Compound, Method, Remark, Result
BaSnO₃(100) (Pm3̄m) covered by AlB₂(101̄2) (P6/mmm), r2SCAN+rVV10, this method failed a lab check: work of separation, work of separation 2.19 J/m²
Mg on Ge(001), r2SCAN, -, interface energy 0.160 J/m²